Calculated properties

DFT (r2SCAN) gives an O atom (neighbours Ga at 1.83 Å (which has 4 O), Zn at 1.95 Å (4 O), In at 2.04 Å (6 O); 2.49 Å from the defect) at interstitial H (charge -1; as H on metal; nearest metals Zn at 1.6 Å, Zn at 1.7 Å, Zn at 2.9 Å, In at 2.9 Å and Ga at 3.0 Å) in amorphous In-Ga-Zn oxide (In:Ga:Zn = 5:1:3) (remark: not checked against measurements; a learned potential made the glass; usually not the lowest form at this charge; without the cell's charged background, about 0.2 eV higher per unit of positive charge; with the core hole its sign may differ) an initial-state O 1s binding-energy shift (relative to its element's mean in the defect-free film) of -0.63 eV and an initial-state O 1s binding-energy shift (relative to the same atom without the defect) of -0.89 eV.
DFT (r2SCAN) predicts that an O atom (bonded to 2 In and 1 Zn; 3.64 Å from the defect) at interstitial H (charge +1; as a hydroxyl; nearest metals In at 2.6 Å, In at 2.7 Å, Zn at 2.9 Å, In at 2.9 Å and In at 3.1 Å) in amorphous In-Ga-Zn oxide (In:Ga:Zn = 3:1:1) (remark: not checked against measurements; a learned potential made the glass; without the cell's charged background, about 0.2 eV higher per unit of positive charge; with the core hole its sign may differ) has an initial-state O 1s binding-energy shift (relative to its element's mean in the defect-free film) of -0.07 eV and an initial-state O 1s binding-energy shift (relative to the same atom without the defect) of 0.04 eV.
DFT (r2SCAN) predicts that an O atom (bonded to 2 In and 2 Zn; 3.13 Å from the defect) at an O vacancy (charge +2; the missing O was bonded to 4 Zn; nearest metals Zn at 2.2 Å, Zn at 2.3 Å, Zn at 2.5 Å, Zn at 2.6 Å and Zn at 2.7 Å) in a-In–Ga–Zn–O with cation ratio In:Ga:Zn = 1:3:6 (remark: not checked against measurements; a learned potential made the glass; without the cell's charged background, about 0.2 eV higher per unit of positive charge; with the core hole its sign may differ) has an initial-state O 1s binding-energy shift (relative to its element's mean in the defect-free film) of 0.08 eV and an initial-state O 1s binding-energy shift (relative to the same atom without the defect) of 0.09 eV.
DFT (r2SCAN) gives an O atom (bonded to 1 In, 2 Ga and 1 Zn; 3.01 Å from the defect) at an O vacancy holding one H (charge +1; as H on metal; the missing O was bonded to 1 Ga and 3 Zn; nearest metals Ga at 1.7 Å, Zn at 1.9 Å, Zn at 2.5 Å, Zn at 2.6 Å and Zn at 3.2 Å) in a-In–Ga–Zn–O with cation ratio In:Ga:Zn = 1:1:4 (remark: not checked against measurements; a learned potential made the glass; includes a lasting rearrangement of the glass; without the cell's charged background, about 0.2 eV higher per unit of positive charge; with the core hole its sign may differ) an initial-state O 1s binding-energy shift (relative to its element's mean in the defect-free film) of 0.08 eV and an initial-state O 1s binding-energy shift (relative to the same atom without the defect) of -0.19 eV.
DFT (r2SCAN) predicts that an O atom (bonded to 4 In; to 5 In without the defect; 3.57 Å from the defect) at an O vacancy (charge 0; the missing O was bonded to 3 In and 1 Zn; nearest metals In at 1.8 Å, Zn at 2.4 Å, In at 2.6 Å, In at 2.7 Å and In at 3.0 Å) in a-In-Zn-O (cation ratio In:Zn = 5:1) (remark: not checked against measurements; a learned potential made the glass; it may ionize in a larger cell; with the core hole its sign may differ) has an initial-state O 1s binding-energy shift (relative to its element's mean in the defect-free film) of 0.01 eV and an initial-state O 1s binding-energy shift (relative to the same atom without the defect) of 0.00 eV.
DFT (r2SCAN) predicts that an O atom (bonded to 2 In and 1 Ga; to 3 In and 1 Ga without the defect; 3.82 Å from the defect) at interstitial H (charge -1; as a hydroxyl; nearest metals Ga at 2.2 Å, Ga at 2.5 Å, Ga at 2.7 Å, Zn at 2.8 Å and In at 3.0 Å) in amorphous form of InGaZnO₄ (remark: not checked against measurements; a learned potential made the glass; metals trap two of the electrons, and in HSE06 such forms are almost never as stable as charge +1; includes a lasting rearrangement of the glass; without the cell's charged background, about 0.2 eV higher per unit of positive charge; with the core hole its sign may differ) has an initial-state O 1s binding-energy shift (relative to its element's mean in the defect-free film) of -0.28 eV and an initial-state O 1s binding-energy shift (relative to the same atom without the defect) of -0.57 eV.
DFT (r2SCAN) gives an O atom (bonded to 3 Ga; 3.42 Å from the defect) at interstitial H (charge -1; as a hydroxyl; nearest metals Ga at 2.6 Å, Ga at 2.6 Å, Ga at 2.7 Å, Ga at 2.8 Å and Ga at 2.8 Å) in a-In-Ga-O (cation ratio In:Ga = 1:5) (remark: not checked against measurements; a learned potential made the glass; metals trap two of the electrons, and in HSE06 such forms are almost never as stable as charge +1; includes a lasting rearrangement of the glass; without the cell's charged background, about 0.2 eV higher per unit of positive charge; with the core hole its sign may differ) an initial-state O 1s binding-energy shift (relative to its element's mean in the defect-free film) of -0.24 eV and an initial-state O 1s binding-energy shift (relative to the same atom without the defect) of -0.07 eV.
DFT (r2SCAN) predicts that an O atom (bonded to 3 In and 1 Ga; 2.52 Å from the defect) at an O vacancy (charge +2; the missing O was bonded to 3 In and 1 Zn; nearest metals In at 2.2 Å, In at 2.2 Å, In at 2.4 Å, Zn at 2.9 Å and In at 3.6 Å) in a-In–Ga–Zn–O with cation ratio In:Ga:Zn = 2:1:1 (remark: not checked against measurements; a learned potential made the glass; includes a lasting rearrangement of the glass; without the cell's charged background, about 0.2 eV higher per unit of positive charge; with the core hole its sign may differ) has an initial-state O 1s binding-energy shift (relative to its element's mean in the defect-free film) of 0.54 eV and an initial-state O 1s binding-energy shift (relative to the same atom without the defect) of 0.19 eV.
DFT (r2SCAN) gives an O atom (bonded to 4 In; 3.26 Å from the defect) at an O vacancy holding two H (charge +2; as one H on metal and a hydroxyl; the missing O was bonded to 4 In; nearest metals In at 1.9 Å, In at 2.2 Å, In at 2.3 Å, In at 2.5 Å and In at 3.7 Å) in amorphous form of In₂O₃ (remark: not checked against measurements; a learned potential made the glass; without the cell's charged background, about 0.2 eV higher per unit of positive charge; with the core hole its sign may differ) an initial-state O 1s binding-energy shift (relative to its element's mean in the defect-free film) of 0.11 eV and an initial-state O 1s binding-energy shift (relative to the same atom without the defect) of 0.01 eV.
DFT (r2SCAN) predicts that an O atom (bonded to 2 Ga and 1 Zn; 2.56 Å from the defect) at an O vacancy holding two H (charge 0; as two H on metals; the missing O was bonded to 2 In and 1 Ga; nearest metals In at 1.8 Å, Ga at 2.1 Å, In at 2.4 Å, Ga at 3.1 Å and Zn at 3.4 Å) in a-In–Ga–Zn–O with cation ratio In:Ga:Zn = 3:1:2 (remark: not checked against measurements; a learned potential made the glass; includes a lasting rearrangement of the glass; with the core hole its sign may differ) has an initial-state O 1s binding-energy shift (relative to its element's mean in the defect-free film) of 0.03 eV and an initial-state O 1s binding-energy shift (relative to the same atom without the defect) of -0.07 eV.
DFT (r2SCAN) predicts that an O atom (bonded to 4 In; 3.02 Å from the defect) (the lower in shift of 2 such) at an O vacancy (charge +2; the missing O was bonded to 4 In; nearest metals In at 2.1 Å, In at 2.3 Å, In at 2.7 Å, In at 2.9 Å and In at 3.2 Å) in a-In–Ga–Zn–O with cation ratio In:Ga:Zn = 10:1:1 (remark: not checked against measurements; a learned potential made the glass; without the cell's charged background, about 0.2 eV higher per unit of positive charge; with the core hole its sign may differ) has an initial-state O 1s binding-energy shift (relative to its element's mean in the defect-free film) of -0.22 eV and an initial-state O 1s binding-energy shift (relative to the same atom without the defect) of -0.24 eV.
DFT (r2SCAN) predicts that an O atom (bonded to 3 Ga; 3.07 Å from the defect) at interstitial H (charge -1; as a hydroxyl; nearest metals Ga at 2.4 Å, Ga at 2.5 Å, Ga at 2.5 Å, Ga at 2.8 Å and In at 2.9 Å) in a-In-Ga-O (cation ratio In:Ga = 1:1) (remark: not checked against measurements; a learned potential made the glass; it may ionize in a larger cell; metals trap two of the electrons, and in HSE06 such forms are almost never as stable as charge +1; includes a lasting rearrangement of the glass; without the cell's charged background, about 0.2 eV higher per unit of positive charge; with the core hole its sign may differ) has an initial-state O 1s binding-energy shift (relative to its element's mean in the defect-free film) of -0.17 eV and an initial-state O 1s binding-energy shift (relative to the same atom without the defect) of 0.08 eV.